Task: estimate the r²SCAN with HSE06 band edges result for a N_Se center in RuMo₂Se₄ (P1̄) (atomic position 2i: 0.37, 0.63, 0.27) (remark: further charges may be stable).
Answer: no. of unpaired electrons for defect charge 0 1 and no. of unpaired electrons for defect charge -1 0.00

Q: What does r²SCAN give for the (121) surface of TlNiO3 (Pnma) (ending in O over 3 O)?
A: The on-site magnetic moment μ of the outermost Ni atoms is 0.85 μ_B.

Task: estimate the r²SCAN result for the (10-11) surface of 2H-AuAlO2 (P63/mmc) (ending in O over Au (out of AuO) and Al).
Answer: work function 5.63 eV

Q: What does r²SCAN with HSE06 band edges give for N on O's site in BiTa7O19 (P-6c2) (site 12l at 0.1 0.38 0.06, in the growth that favours it most) (remark: further charges may be stable)?
A: The midgap formation energy is 2.62 eV.

Q: What does HSE06 give for the (Li_Zn–V_Zn) defect complex in wurtzite zinc monoxide (remark: Li_Zn probably holds its hole too weakly here)?
A: The complex binding energy for E_F = E_v + E_g/2 (positive if bound) is -0.16 eV and the complex binding energy for n-type limit, E_F = E_c (positive if bound) is -0.91 eV.

Task: estimate the HSE06 result for the (Be_In–V_In) defect complex in cubic indium monophosphide (F4̄3m) (remark: Be_In–v_In(0) can rearrange into a lower defect; the host may rearrange around Be_In–v_In(0); Be_In–v_In can rearrange into a lower defect; shallow levels aren't counted).
Answer: max. stable charge state 0 e

Task: estimate the r²SCAN+rVV10 result for the (112̄0) surface of ordered CdTe₀.₂S₀.₈ (R3m) (outermost layer Cd₅TeS₄, subsurface Cd₅TeS₄).
Answer: surface energy σ 0.45 J/m²

Q: What does r²SCAN give for a neutral W vacancy in WPt9Al2 (P4/mmm) (W-rich)?
A: The energy of formation is -0.27 eV.

Task: estimate the r²SCAN result for the (011̄2) surface of 57R-carborundum (outermost layer SiC (out of Si₄C₄), subsurface a half layer of Si₄C₄, a half layer of Si₄C₄, Si₂C₂ (out of Si₃C₃), Si₄C₃ (out of Si₄C₄) and Si₄C₄, from the bulk band edges).
Answer: electron affinity (EA) 3.75 eV
As measured, SiC (6H, P63mc) has an electron affinity of 3.3 eV.

Q: What does r²SCAN give for the (100) surface of Sc₅Pd₄Si₆ (Immm) (outermost layer Sc₅Pd₄Si₆, subsurface Sc₅Pd₄Si₆)?
A: The tensile surface stress τ averaged over in-plane directions is 0.6 N/m.

Q: What does r²SCAN+U give for a random alloy of LaTi0.25Rh0.75O3 (Pnma)?
A: The average magnitude of the local Rh spin moment (atomic spheres) is 0.24 μ_B.

Task: estimate the r²SCAN result for the (111) surface of cubic Laves phase HoIr₂ (outermost layer a half layer of Ir, subsurface Ho).
Answer: out-of-plane displacement of outer iridium atoms (positive away from the slab centre) -0.09 Å

Task: estimate the r²SCAN+rVV10 with HSE06 band edges result for an O_Sb center in ordered Ga₀.₂₅Al₀.₇₅Sb (P4̄3m) (optimal growth conditions for forming the defect) (remark: further charges may be stable).
Answer: midgap formation energy 3.35 eV

Task: estimate the r²SCAN result for the (010) surface of Sc₂Cr₄Si₅ (Ibam) (outermost layer Si, subsurface Cr).
Answer: surface energy σ 1.85 J/m²

Task: estimate the r²SCAN+rVV10 with HSE06 band edges result for a Se_Si center in Ba₂SiSe₄ (P2₁/m) (optimal growth conditions for forming the defect) (remark: further charges may be stable).
Answer: formation energy in the -4 charge state with the Fermi level at the valence band maximum 9.11 eV

Task: estimate the r²SCAN+rVV10 result for the (101̄1) surface of α-NaFeO2-type KCeS₂ (outermost layer a half layer of K, subsurface S).
Answer: surface energy σ 0.74 J/m²

Q: What does r²SCAN give for the (110) surface of ZnGa₂SiAs₄ (I4̄2m) (outermost layer ZnSiAs₂, subsurface Ga₂As₂, from the bulk band edges)?
A: The electron affinity (EA) is 3.98 eV.

Task: estimate the r²SCAN+rVV10 with HSE06 band edges result for a Sb_Te center in tellurite (tellurium(IV) oxide).
Answer: acceptor ionization energy (0/-1) 1.18 eV and (0/-1) defect level below the bottom of the conduction band 2.11 eV

Q: What does HSE06 give for a Tb_Sr center in SrCu₂GeSe₄ (Ama2) (remark: further charges may be stable; 4f levels left out)?
A: The (+1/-1) defect level above the top of the valence band is 1.57 eV and the (+1/-1) defect level below the bottom of the conduction band is 0.13 eV.

Q: What does r²SCAN+rVV10 give for the (101) surface of ordered AgIn₀.₅Al₀.₅Se₂ (I4̄) (outermost layer Se, subsurface In, from the bulk band edges)?
A: The electron affinity (EA) is 4.83 eV.

Q: What does r²SCAN with HSE06 band edges give for a V_O center in RbZn(HSeO₃)₂Cl (P2/c) (4g (0.03, 0.22, 0.93)) (remark: further charges may be stable)?
A: The (+2/+1) defect level above the top of the valence band is 1.68 eV, the (+2/+1) defect level below the bottom of the conduction band is 4.22 eV, the (+1/0) defect level above the top of the valence band is 2.16 eV and the donor ionization energy (+1/0) is 3.74 eV.

Q: What does r²SCAN+rVV10 with HSE06 band edges give for a Ba_Cs center in Cs₂Ac₂ZrSe₆ (C2/m) (remark: further charges may be stable)?
A: The zero-phonon transition energy for hole capture by the q = 0 defect is 2.34 eV, the lattice reorganization energy λ (h⁺ capture, initial q = 0) is 0.39 eV, the avg. phonon energy (h⁺ capture at q = 0) is 19 meV, the Huang–Rhys factor (lower bound) for hole capture in the 0 charge state is 20.4, the classical barrier height E_b for nonradiative h⁺ capture at q = 0 is 2.45 eV and the peak emission energy E_em for hole capture at charge 0 (if radiative) is 1.95 eV.

Task: estimate the r²SCAN on a learned potential's paths result for Ca vacancy hopping in Ca₂SnGe₂ (P4/mbm) (path: the easiest that leads in all three directions).
Answer: migration barrier E_m for 3D percolation 2.30 eV

Q: What does r²SCAN with HSE06 band edges give for a V_O center in KErO₂ (R3̄m) (remark: further charges may be stable; 4f levels left out)?
A: The (+2/+1) defect level above the top of the valence band is 2.56 eV, the (+2/+1) defect level below the bottom of the conduction band is 3.08 eV, the (+1/0) defect level above the top of the valence band is 4.20 eV and the donor ionization energy (+1/0) is 1.44 eV.